Calculated properties

Task: estimate the r2SCAN+D3(BJ)-ATM result for the (10-10) surface of Mg2IrAl3 in P63/mmc (4.5 Å film).
Answer: surface energy 1.25 J/m2